First-principles data

Within SevenNet-0 (machine-learned potential), the tetragonal In<sub>2</sub>AsSb (100) surface in P4/nmm, no. 129 (11.3 Å film) is found to have a surface energy σ of 0.13 J/m^2.

Within HSEsol, the (110) surface of MgSc5Ir4 in P4/mmm (8.9 Å film) (remark: doubtful: it includes the strain energy of another functional's geometry) is found to have a surface energy σ of 1.90 J/m^2.